In4Al3As4Bi3 (R3m) / r²SCAN / N(E) within ~0.4 eV of EF: 0.081 states/eV per atom
FeSnPb (Ima2), in the ferromagnetic phase / rMS-RPBEl / N(E) within ~0.4 eV of EF: 0.598 states/eV per atom / spin polarization near EF: -31.52 % / largest single-site spin moment (m_max): 2.747 Bohr magnetons
IrRhPt4Al8 (P2/m) / LDA / N(E) within ~0.4 eV of EF: 0.167 states/eV per atom
InSnCu2 (P-3m1), ordered P-3m1 structure with 75% unlike-atom pairs / r²SCAN+SOC / N(E) within ~0.4 eV of EF: 0.327 states/eV per atom
ordered Y3Ag2Al0.5Ga0.5 (C2/m), +1.6% (010) biaxial strain / LDA / N(E) within ~0.4 eV of EF: 0.894 states/eV per atom
Co3Au3Sn2 (Pm) / GGA-PBEsol / N(E) within ~0.4 eV of EF: 1.004 states/eV per atom / largest single-site spin moment (m_max): 1.153 Bohr magnetons
HfZr2S2Te3Se (P1), ordered Cm structure with 44% unlike-atom pairs / HSE06+D3(BJ) / N(E) within ~0.4 eV of EF: 0.125 states/eV per atom
HfNbSe4 (P-3m1) / r²SCAN+rVV10 / N(E) within ~0.4 eV of EF: 0.355 states/eV per atom / arithmetic mean of the Voigt and Reuss shear moduli: 27.40 GPa / Young's modulus (Voigt–Reuss–Hill average): 66.47 GPa / elastic tensor component C11: 130.8 GPa / elastic tensor component C12: 27.74 GPa / elastic tensor component C13: 10.65 GPa
SnAu2H8 (P-1), uniaxial strain ε = +1.6% along [100] / rev-vdW-DF2 (remark: doubtful: the average over energy may be far from the value at the Fermi level itself, and can even change the other way) / N(E) within ~0.4 eV of EF: 0.057 states/eV per atom
Sr3V2Se7 (I4/mmm), 1.5 GPa / GGA-PBEsol / N(E) within ~0.4 eV of EF: 0.587 states/eV per atom / spin polarization near EF: 67.14 % / largest single-site spin moment (m_max): 1.162 Bohr magnetons
Mn3Rh (P-4m2) / GGA-PBEsol / N(E) within ~0.4 eV of EF: 1.106 states/eV per atom / largest single-site spin moment (m_max): 2.024 Bohr magnetons [experiment: Mn3Rh (Pm-3m): ordered moment = 3.5 μB (for Mn, triangular structure, neutron diffraction)]
Mo3AsP2 (R32), ordered R32 structure with 58% unlike-atom pairs / r²SCAN / N(E) within ~0.4 eV of EF: 0.400 states/eV per atom / energy per atom referenced to the R32-ordered phase with 67% unlike pairs: -13.72 meV/atom
NbGeC2 (P3m1), +2% (0001) biaxial strain / GGA-PBEsol / N(E) within ~0.4 eV of EF: 0.326 states/eV per atom / strain energy: 10.93 meV/atom / average of the two in-plane principal stresses (tension taken as positive): 6.778 GPa
Hf5CrN6 (C2/m) / LDA (remark: not the ground state) / N(E) within ~0.4 eV of EF: 0.427 states/eV per atom / spin polarization near EF: 18.06 % / largest single-site spin moment (m_max): 2.119 Bohr magnetons
AgMg5 (I4/mcm), cell parameters taken from AgCd5 / HSE / N(E) within ~0.4 eV of EF: 0.337 states/eV per atom
Zr2Nb2Cr6CoNi (P2/m) / HSEsol / N(E) within ~0.4 eV of EF: 0.782 states/eV per atom